crystal & symmetry & system & theory & remark & result \\
\hline
MoVS$_{2}$Se$_{2}$ & P-6m2, No. 187 & - & r2SCAN-L & - & electronic DOS in a window of about ±0.4 eV centered on the Fermi energy 0.337 states/eV per atom; electron spin polarization in an energy window around E$_{F}$ -32.17 %; maximum atom-resolved spin moment 0.931 μB \\
Ca$_{2}$Pt$_{4}$Zn$_{3}$Sn & P-4m2, No. 115 & - & HSE06 hybrid DFT & - & electronic DOS in a window of about ±0.4 eV centered on the Fermi energy 0.303 states/eV per atom \\
Pt$_{8}$In$_{2}$P & Cmmm, No. 65 & - & r2SCAN+D3(BJ)-ATM & - & electronic DOS in a window of about ±0.4 eV centered on the Fermi energy 0.437 states/eV per atom \\
Ti$_{5}$Sn$_{3}$ & P6$_{3}$/mcm, No. 193 & Bi$_{Sn}$ center, 1 in every 12 substituted & HSE06 hybrid DFT & - & electronic DOS in a window of about ±0.4 eV centered on the Fermi energy 0.527 states/eV per atom \\
Cu$_{2}$NiZnTe$_{4}$ & I-42m, No. 121 & Ag$_{Cu}$ center, 1 in every 8 substituted & BEEF-vdW & - & electronic DOS in a window of about ±0.4 eV centered on the Fermi energy 0.710 states/eV per atom \\
Cr$_{4}$VTe$_{8}$ & P-3m1, No. 164 & Br$_{Te}$ center (4-fold site), 1 in every 16 substituted & DFT (PBEsol) & - & electronic DOS in a window of about ±0.4 eV centered on the Fermi energy 0.567 states/eV per atom; electron spin polarization in an energy window around E$_{F}$ 64.91 %; total spin moment m$_{s}$ of the cell 26.4 μB; maximum atom-resolved spin moment 3.078 μB \\
Ti3MoCo2Si3 & Amm2 & - & r2SCAN+rVV10 & - & electronic DOS in a window of about ±0.4 eV centered on the Fermi energy 0.524 states/eV per atom \\
HfZr2PtTe8 & P3m1 & neutral Te vacancy (site 3 of 8), 36-atom cell & optB88-vdW & - & electronic DOS in a window of about ±0.4 eV centered on the Fermi energy 0.402 states/eV per atom \\
LaAuGa$_{2}$Al$_{4}$ & P4/mmm, No. 123 & Hg$_{Ga}$ center, 1 in every 8 substituted & MS0 & - & electronic DOS in a window of about ±0.4 eV centered on the Fermi energy 0.238 states/eV per atom \\
YRh2Zn3 & P6/mmm & Li substituting for Zn, 1 in 18 & WC & - & electronic DOS in a window of about ±0.4 eV centered on the Fermi energy 0.663 states/eV per atom \\
Ba$_{2}$Nb$_{5}$O$_{9}$ & P4/mmm, No. 123 & - & optB88-vdW & - & electronic DOS in a window of about ±0.4 eV centered on the Fermi energy 0.211 states/eV per atom \\
Hf$_{2}$As & P4/nmm, No. 129 & - & MS-B86bl & doubtful & electronic DOS in a window of about ±0.4 eV centered on the Fermi energy 0.514 states/eV per atom \\
NbMo$_{4}$SSe$_{9}$ & - & neutral Nb$_{Mo}$ center (next to 6 Se) in a sheet, supercell of 30 atoms & vdW-DF-C09 & - & electronic DOS in a window of about ±0.4 eV centered on the Fermi energy 0.484 states/eV per atom \\
RbF$_{2}$ & I4/mmm, No. 139 & Cs$_{Rb}$ center, 1 in every 8 substituted & DFT (PBEsol) & - & electronic DOS in a window of about ±0.4 eV centered on the Fermi energy 0.751 states/eV per atom \\
CaPt$_{3}$B & P4mm, No. 99 & - & HSE06 hybrid DFT & doubtful & electronic DOS in a window of about ±0.4 eV centered on the Fermi energy 0.300 states/eV per atom \\
Ca$_{3}$Pt$_{6}$PdB$_{2}$ & C2/m, No. 12 & - & r2SCAN+rVV10+SOC & - & electronic DOS in a window of about ±0.4 eV centered on the Fermi energy 0.258 states/eV per atom \\
La2NiGa8 & Cmmm & - & DFT (PBEsol) & - & electronic DOS in a window of about ±0.4 eV centered on the Fermi energy 0.423 states/eV per atom \\
Ba2WInO6 & Fm-3m & neutral H interstitial, 30-atom cell & DFT (PBEsol) & - & electronic DOS in a window of about ±0.4 eV centered on the Fermi energy 0.502 states/eV per atom \\
Sc$_{5}$Ge$_{3}$ & P6$_{3}$/mcm, No. 193 & In$_{Sc}$ center (8-fold site), 1 in every 20 substituted & DFT (PBEsol) & - & electronic DOS in a window of about ±0.4 eV centered on the Fermi energy 0.659 states/eV per atom \\
Zr$_{2}$CoNi$_{3}$Si$_{4}$ & P-4m2, No. 115 & - & DFT (PBEsol) & - & electronic DOS in a window of about ±0.4 eV centered on the Fermi energy 0.481 states/eV per atom; electron spin polarization in an energy window around E$_{F}$ 4.45 %; maximum atom-resolved spin moment 0.348 μB \\
Ge$_{2}$TeSe$_{4}$S$_{2}$ & Cm, No. 8 & - & r2SCAN+rVV10 & - & electronic DOS in a window of about ±0.4 eV centered on the Fermi energy 0.121 states/eV per atom; enthalpy of mixing ΔH$_{mix}$ from the C2/m end members Ge$_{2}$TeSe$_{6}$ and Ge$_{2}$TeS$_{6}$ 13.95 meV atom⁻¹ \\
Mg$_{2}$In$_{4}$Ga & P1, No. 1 & - & DFT (PBEsol) & - & electronic DOS in a window of about ±0.4 eV centered on the Fermi energy 0.404 states/eV per atom \\
AgIn$_{5}$ & P4/mmm, No. 123 & - & HSE06 hybrid DFT & - & electronic DOS in a window of about ±0.4 eV centered on the Fermi energy 0.394 states/eV per atom \\
delafossite PdCoO$_{2}$ & - & Rh$_{Co}$ center, 1 in every 7 substituted & PBEsol+U & - & electronic DOS in a window of about ±0.4 eV centered on the Fermi energy 0.216 states/eV per atom \\
NbIr$_{5}$ & P2/m, No. 10 & - & r2SCAN meta-GGA & - & electronic DOS in a window of about ±0.4 eV centered on the Fermi energy 0.637 states/eV per atom; shear modulus (VRH average) 211.8 GPa; Young's modulus (Voigt–Reuss–Hill average) 527.2 GPa; Poisson's ratio (Voigt–Reuss–Hill average) 0.244; speed of sound (longitudinal, polycrystalline) 5.610 km/s; shear sound speed (polycrystalline) 3.262 km/s \\
Ag$_{4}$GeSb$_{3}$Te$_{8}$ & R-3m, No. 166 & neutral Ge$_{Te}$ center (next to 3 Ag and 3 Sb), supercell of 32 atoms & DFT-LDA & - & electronic DOS in a window of about ±0.4 eV centered on the Fermi energy 0.370 states/eV per atom \\
ordered PtSe$_{1.4}$Te$_{0.6}$ & P1, No. 1 & - & r2SCAN+D3(BJ) & - & electronic DOS in a window of about ±0.4 eV centered on the Fermi energy 0.276 states/eV per atom \\
MoCuAl$_{4}$ & I4/mmm, No. 139 & - & DFT (PBEsol) & - & electronic DOS in a window of about ±0.4 eV centered on the Fermi energy 0.181 states/eV per atom \\
Cu$_{3}$AlTe$_{4}$ & P-43m, No. 215 & Co$_{Al}$ center, 1 in every 4 substituted & DFT-LDA & - & electronic DOS in a window of about ±0.4 eV centered on the Fermi energy 0.505 states/eV per atom \\
Co$_{2}$AlGe & P4/mmm, No. 123 & neutral Al$_{Co}$ center, supercell of 32 atoms & r2SCAN+rVV10 & - & electronic DOS in a window of about ±0.4 eV centered on the Fermi energy 0.514 states/eV per atom \\
Pt$_{5}$S$_{4}$Se$_{3}$Te$_{3}$ & P1, No. 1 & As$_{S}$ center (site 4 of 4), 1 in every 8 substituted & HSE12s & - & electronic DOS in a window of about ±0.4 eV centered on the Fermi energy 0.128 states/eV per atom \\
Sc$_{2}$CoSi$_{2}$ & P4/mbm, No. 127 & neutral Co$_{Si}$ center, supercell of 30 atoms & DFT (PBEsol) & - & electronic DOS in a window of about ±0.4 eV centered on the Fermi energy 0.779 states/eV per atom; electron spin polarization in an energy window around E$_{F}$ -2.66 %; total spin moment m$_{s}$ of the cell 1.091 μB; maximum atom-resolved spin moment 0.553 μB \\